{"compound": "amorphous GaZnO_x (Ga/Zn = 1/1)", "system": "O atom (bonded to 2 Ga and 1 Zn; 3.46 Å from the defect) at an O vacancy (charge +2; the missing O was bonded to 2 Ga and 1 Zn; nearest metals Ga at 1.7 Å, Ga at 2.0 Å, Zn at 2.3 Å, Ga at 2.6 Å and Ga at 2.7 Å)", "method": "DFT-r2SCAN", "remark": "not checked against measurements; a learned potential made the glass; without the cell's charged background, about 0.2 eV higher per unit of positive charge; with the core hole its sign may differ", "initial-state O 1s core-level binding energy shift relative to the O average in the defect-free film [eV]": 0.20, "defect-induced initial-state shift in the O 1s binding energy of the same atom [eV]": 0.03}
{"compound": "Si(100)-(2×1), with one H on each dimer atom", "system": "etch step (*Si)2(*SiH)SiF + HF(g) + H2O(g) → (*Si)2SiF2 + *SiH2 + H2O(g) (HF breaking the Si-Si dimer bond, with H2O as the proton's relay; biaxially strained by +2%), 1.23 nm² cell", "method": "r2SCAN+rVV10", "remark": "not checked against measurements", "E(slab with both reactants co-adsorbed) − E(slab) − ΣE(isolated molecules) [eV]": -0.95}
{"compound": "LaAlO3 glass", "system": "reaction Al-O + H2O → Al-OH + H-O of one molecule with one Al-O bond, product, at a typical 1.73 Å Al–O bond, attacked Al bonded to 4 O, leaving O to 2 Al and 2 La at 84°, 118° and 131° to the bond", "method": "r2SCAN+rVV10", "remark": "a learned potential made the glass; other bonds change too; the attacked bond doesn't fully break", "Bader atomic charge Q of the attacked aluminum centre [e]": 2.50, "net atomic charge of the leaving O from Bader analysis [e]": -1.54, "Bader charge of the oxygen from the molecule [e]": -1.39, "Bader charge q(H) of the transferred atom [e]": 0.64}
{"compound": "monoclinic ZrO2", "space_group": "P21/c", "system": "Ni on Zr's site, charge 0, spin 1, about C1 symmetry, nucleus: O with 3 Zr at 2.05 to 2.20 Å, 4.08 Å from the atom with the most spin", "method": "r2SCAN on HSE06 geometries", "remark": "a lower, rearranged state exists; the sign means little, as η is near 1", "¹⁷O quadrupole coupling constant [MHz]": 1.04}
{"compound": "the aqueous cleavage of the Si-H bond of SiH3-H by F⁻ with NH4⁺", "system": "3 further explicit waters, etchant at 1 mol/L, its parts already together, associative path", "method": "ωB97M-V/SMD//B3LYP-D4", "remark": "this method missed its lab check", "G(reactant complex) − G(separated reactants) at 25 °C [kJ/mol]": 25.7, "ΔG_TS1 relative to the sum of the isolated reactants (Si–F bond making, T = 25 °C) [kJ/mol]": 59.3, "Gibbs free energy change for forming the intermediate adduct from the separated reactants at 25 °C [kJ/mol]": 52.0, "free energy of the second transition state (Si–H bond breaking and hydrogen transfer) with respect to the isolated reactants at 25 °C [kJ/mol]": 87.2, "G(product complex) − G(separated reactants) at 25 °C [kJ/mol]": -28.8}
{"compound": "O-vacancy defect in a-In-Hf-Zn-O of metal composition In:Hf:Zn = 3:1:2 (atomic)", "system": "site-averaged value", "method": "DFT-r2SCAN", "remark": "a learned potential made the glass; probably too shallow; leaves out levels buried in the valence band, so may be too shallow; some of its traps are shallow in r2SCAN, and may ionise in a larger cell", "occupied KS defect level relative to the CBM, charge state 0 [eV]": -0.81}
{"compound": "β-Si3N4(10-10) (4.5 NH2/nm², 4.5 NH/nm²)", "system": "reacted O3 (split into H2NO (with NH2 from the slab, with no bond to the surface) and O2 (on Si)), coverage 0.76 × 10¹⁴ cm⁻²", "method": "r2SCAN on r2SCAN+rVV10 geometries", "remark": "other products may be lower", "adsorbate-induced VL shift vs. the surface before adsorption [eV]": 0.38}
{"compound": "clean Cu(111)", "system": "C atom (bonded to 3 H and N; one of 6 alike) of intact adsorbed SiMe(NMe2)3, coverage 1.14 × 10¹⁴ cm⁻²", "method": "r2SCAN ΔSCF on r2SCAN+rVV10 geometries", "remark": "not checked against measurements; the hole is probably overscreened in this small cell", "core-level C 1s binding-energy shift (relative to C bonded to 3 H and N in gaseous SiMe(NMe2)3, after adding the adsorbate-free surface's work function) [eV]": -0.32, "final-state (screening) part of the C 1s shift (relative to C bonded to 3 H and N in gaseous SiMe(NMe2)3, after adding the adsorbate-free surface's work function) [eV]": -2.18}
{"compound": "aqueous [MoO(NO3)(OH)2(H2O)2]", "system": "distorted octahedral, doublet, ligand bound by 1 O; ligand, in any protonation state: nitrate", "method": "ωB97M-V/SMD//B3LYP-D4 with no outer waters", "Wiberg index of the molybdenum–oxygen bond to the ligand": 0.35, "molybdenum–oxo Wiberg bond order (WBO)": 1.90, "WBI_min(Mo–OH)": 0.78, "max Wiberg BO for Mo–hydroxo bonds": 0.81, "minimum Mo–water Wiberg bond order": 0.18, "max. WBI(Mo–OH2)": 0.28}
{"compound": "wurtzite GaN", "space_group": "P63mc, No. 186", "system": "F_i-P_N complex, μ_tot(q = +2) = 1 μB, μ_tot(q = +1) = 0 μB, q = +1 in a metastable atomic configuration", "method": "DFT-r2SCAN", "remark": "it has rearranged away from the named sites; one charge is never the lowest (negative U); this method missed its lab check", "(2+/+) double donor level above the valence band [eV]": 1.10, "(2+/+) double donor level below the conduction band [eV]": 1.26}
{"compound": "the reaction (Cp)* → cyclo[CCHCHCHCH]* + H* on Si-terminated Mo5Si3(110)", "method": "harmonic transition-state theory on RPBE//rev-vdW-DF2", "log10 k_fwd (s⁻¹) at 200 °C": 4.3, "log10 k_fwd (s⁻¹) at 300 °C": 5.9, "log10 k_fwd (s⁻¹) at 400 °C": 7.0, "log₁₀(k_−1/s⁻¹), reverse step, per site with θ = 1 for each reacting adsorbate, T = 300 °C": 2.2}
{"compound": "rhombohedral Bi2Se3", "system": "In_Bi", "method": "r2SCAN+rVV10", "net atomic charge of In from Bader analysis, defect charge state 0 [e]": 1.21}
{"compound": "gaseous Si(NEt2)(OMe)2", "system": "name: (diethylamido)dimethoxosilicon", "method": "G0W0@ωB97X-D3(BJ)//ωB97X-D3(BJ)", "remark": "not checked against measurements", "binding energy of the occupied level numbered 25 from the HOMO, degenerate sets counted once [eV]": 23.0, "binding energy of the occupied level numbered 26 from the HOMO, degenerate sets counted once [eV]": 24.3, "binding energy of the occupied level numbered 27 from the HOMO, degenerate sets counted once [eV]": 27.7, "binding energy of the occupied level numbered 28 from the HOMO, degenerate sets counted once [eV]": 30.8, "binding energy of the occupied level numbered 29 from the HOMO, degenerate sets counted once [eV]": 31.3}
{"compound": "one Zn_N substitutional defect at 0.8 Å depth under the ε-TaN(10-11) surface with N termination", "system": "structural relaxation displaces zinc from the site", "method": "rev-vdW-DF2", "remark": "this method missed its lab check on pure metals", "E_subst(Zn_N) relative to Zn(s) and NH3(g) − 3/2 H2 [eV]": 1.55, "E_seg (vs. equivalent site 4.8 Å deep, negative when this site is preferred) [eV]": -5.89}
{"compound": "β-Ga2O3", "system": "Au_Ga, Ga site surrounded by 6 O atoms averaging 2.00 Å away, m_tot(q = +2) = 0 μB, m_tot(q = +1) = 1 μB", "method": "DFT-r2SCAN", "remark": "the host also self-traps holes; such barriers missed their lab check, and real ones can be far lower", "classical activation energy for hole capture at charge +1, from the CC diagram [eV]": 0.04, "hole capture barrier from Marcus theory (initial charge state +1) [eV]": 0.04}
{"compound": "reaction Pt(CH3)3(Cp)* → Pt(cyclo[CCHCHCHCH])(CH3)3* + H* on Si-terminated PtSi(011) (axes b < a < c) precovered with 3.8 N(CH3)2 per nm²", "system": "1.58 nm² of surface per periodic cell", "method": "rev-vdW-DF2", "breaking C-H bond distance at the TS [Å]": 1.52, "rigid-slab imaginary frequency at the first-order saddle point, given as a positive number [1/cm]": 1291, "Q_ads^TS (Bader, net) [e]": -0.58, "ZPE correction to the forward barrier [eV]": -0.18}
{"compound": "amorphous In-Ga-Zn-O (In:Ga:Zn = 4:1:1)", "system": "Zn atom (bonded to 5 O; 3.94 Å from the defect) at interstitial H (charge -1; as H on metal; nearest metals Ga at 1.6 Å, In at 2.0 Å, In at 3.1 Å, In at 3.3 Å and In at 3.4 Å)", "method": "LAK on r2SCAN geometries", "remark": "such values missed their lab check; a learned potential made the glass; usually not the lowest form at this charge; includes a lasting rearrangement of the glass", "⁶⁷Zn quadrupolar coupling constant C_Q [MHz]": 16.6}
{"compound": "gas-phase SiH2Cl2 activation by Rh(CH2CHCH2)(CO) through oxidative addition to yield Rh(CH2CHCH2)(SiH2Cl)Cl(CO)", "method": "transition-state theory with Eckart tunneling on PW6B95-D3(BJ)//ωB97X-D3(BJ)", "remark": "the same calculation in ωB97M-V missed its lab check on rates; part of the path wasn't followed, so the barrier may be higher; a lower saddle may exist; overstated, as the saddle lies below the reactants; may be far slower at low pressure", "log10 of the high-pressure-limit rate constant (cm³ molecule⁻¹ s⁻¹) at 100 °C": -9.6, "log10 of the high-pressure-limit rate constant (cm³ molecule⁻¹ s⁻¹) at 200 °C": -9.7, "log10 of the high-pressure-limit rate constant (cm³ molecule⁻¹ s⁻¹) at 300 °C": -10.4, "log10 of the high-pressure-limit rate constant (cm³ molecule⁻¹ s⁻¹) at 400 °C": -11.0}
{"compound": "InP", "space_group": "F-43m, No. 216", "system": "undissociated screw dislocation, 1/2⟨110⟩ dislocation, line along ⟨110⟩, most stable core structure found, dipole array with a core–core distance of 20 Å", "method": "dielectric-dependent r2SCAN hybrid on r2SCAN geometries", "remark": "not checked against measurements; a split core, whose energy depends on the cell; the lowest core is split in two, so its energy depends on the cell", "total dislocation energy per unit length, core plus elastic [eV/Å]": 0.685}
{"compound": "gaseous TaCl4(NiPr2)", "system": "name: tetrachloro(diisopropylamido)tantalum", "method": "r2SCAN-D4//ωB97X-D3(BJ)", "remark": "not checked against measurements", "vertical ionisation energy (VIE) [eV]": 8.73, "EA (vertical) [eV]": 1.45, "adiabatic electron affinity E_ea [eV]": 1.71, "anion vertical detachment energy [eV]": 1.91}
{"compound": "isolated Rh atom dissolved in a-SiOₓ of composition x = 1.5", "system": "q = +1, mean over supercells", "method": "r2SCAN+rVV10 on r2SCAN geometries", "remark": "not checked against measurements; the glass is a bond-switching model; charge or spin leaves the guest in some cells; an electronic state is unsure; a lower path may be missing", "barrier to diffuse 10 Å from its lowest-energy site [eV]": 3.18}
{"compound": "Au", "space_group": "Fm-3m, No. 225", "system": "unsupported (111) film with a thickness of 0.71 nm, made, thickness: 3 atomic layers, top-side adsorbate: ordered O at 6.8 atoms/nm², temperature: 300 K, transport direction: [10-1]", "method": "DFT-r2SCAN", "remark": "not checked against measurements; partly reconstructed from the ideal cut; the adsorbed layer is unstable against desorbing as molecules", "ballistic-limit G/W (chemical potential shift Δμ = -0.2 eV) [G₀/nm]": 4.51, "ballistic-limit G/W (chemical potential shift Δμ = -0.1 eV) [G₀/nm]": 4.68, "ballistic-limit G/W (chemical potential shift Δμ = +0.1 eV) [G₀/nm]": 4.45, "ballistic-limit G/W (chemical potential shift Δμ = +0.2 eV) [G₀/nm]": 4.42}
{"compound": "reaction Hf(MeCp)2(NH2)* → Hf(MeCp)2(NH)* + H* on Hf/N-terminated HfN(100)", "method": "harmonic transition-state theory on rev-vdW-DF2", "remark": "this method missed its lab check on barriers", "log10 k_fwd (s⁻¹) at 200 °C": 1.1, "log10 k_fwd (s⁻¹) at 300 °C": 3.2, "log10 k_fwd (s⁻¹) at 400 °C": 4.7}
{"compound": "amorphous In-Ga-Zn-O (In:Ga:Zn = 3:1:2)", "system": "O atom (bonded to 2 In and 1 Ga; 3.01 Å from the defect) at an O vacancy holding two H (charge 0; as two H on metals; the missing O was bonded to 1 In and 2 Zn; nearest metals Zn at 2.0 Å, In at 2.0 Å, Zn at 2.3 Å, In at 3.2 Å and Ga at 3.5 Å)", "method": "HSE06 on r2SCAN geometries", "remark": "such values missed their lab check; a learned potential made the glass", "¹⁷O NMR quadrupolar coupling parameter C_Q [MHz]": 4.92}
{"compound": "the gas-phase reaction MoO2(acac)2 + cyclo[NHSiH2NHSiH2] → MoO2(cyclo[NSiH2NHSiH2])(acac) + Hacac", "system": "second reactant: a molecular model of a silazane ring of two Si; surface modeled: silicon nitride; Hacac: acetylacetone (enol), acac: acetylacetonate", "method": "ωB97X-D3(BJ)", "r(Mo–O) of the reacting bond in the first reactant [Å]": 2.00, "Mayer bond order of the reacting Mo-O bond in the first reactant": 0.95, "Mo Hirshfeld charge (first reactant) [e]": 0.93}
{"compound": "bare (110) surface of RuAl", "system": "ordered monolayer of the alkyne C12H5F17 (R-C≡CH → RCC* + ½ H2, R = 1H,1H,2H,2H-perfluorodecyl), 2.66 × 10¹⁴ molecules/cm², 1 per cell", "method": "rev-vdW-DF2", "remark": "this kind of calculation missed its lab check; r2SCAN+rVV10's magnetism here may be an artefact; such changes were mostly too negative", "work function change upon coating [eV]": 0.63}
{"compound": "the reaction SiH3Cl* → SiH2Cl* + H* on Si-terminated TaSi2(10-12) precovered with 7.9 Br per nm²", "system": "1.53 nm² cell", "method": "optB88-vdW//rev-vdW-DF2", "remark": "the same calculation in rev-vdW-DF2 missed its lab check on clean surfaces' barriers; the layer has a lower arrangement that the search missed; the surface itself rearranges; may include a further rebuilding of the surface; it binds differently on the clean surface", "ΔE_a,app (covered − clean), with gas-phase reference states [eV]": 1.68}
{"compound": "Ir(hfac)(CO)2 adsorbed on Ir(111) precovered with 5.6 CO per nm²", "system": "1.61 nm² cell, hfac: hexafluoroacetylacetonate", "method": "optB88-vdW//rev-vdW-DF2", "remark": "the same calculation in rev-vdW-DF2 missed its lab check on clean surfaces", "ΔE_ads (negative for stable adsorption) [eV]": -1.60, "change in adsorption energy relative to the clean surface (positive = weaker binding) [eV]": 1.25}
{"compound": "splitting of the silicon model compound Si(SiH3)(OH)2-SiH3 at the Si-Si bond by the F⁻ anion in water", "system": "1 extra explicit H2O, etchant concentration 1 mol/L, stepwise via adduct", "method": "r2SCAN-D4/SMD//B3LYP-D4", "remark": "this method missed its lab check; the change with temperature is unreliable; with so few waters the barrier may be far off", "log10 of the Eyring rate constant per bond (s⁻¹) at 80 °C and 1 M etchant": 9.2}
{"compound": "zinc-blende Si0.5Ge0.5", "system": "Co_Si, an ordered alloy, charge -1, spin 1, about Cs symmetry, nucleus: Ge with 3 Si at 2.39 to 2.41 Å and 1 Co at 2.41 Å, 2.41 Å from the atom with the most spin", "method": "PBEsol on HSE06 geometries", "net unpaired spin inside the atomic Voronoi polyhedron [electrons]": -0.013}
{"compound": "diffusion of the interstitial Al along the Σ5 (210)[001] symmetric tilt grain boundary in rock-salt TiN", "method": "DFT-PBEsol", "remark": "not checked against measurements", "activation energy for migration along [001] [eV]": 0.42}
{"compound": "zinc-blende GaP", "system": "S_P-O_P complex, charge +1, spin 1/2, about Cs symmetry, nucleus: P with 4 Ga at 2.35 to 2.37 Å, 2.37 Å from the atom with the most spin, mean of 2 alike", "method": "r2SCAN on HSE06 geometries", "remark": "this charge is never the stable one; the isotropic part lacks core polarization", "³¹P Fermi contact hyperfine constant [MHz]": 137, "axial hyperfine parameter b of phosphorus-31 (with A∥ = a + 2b) [MHz]": 25.5}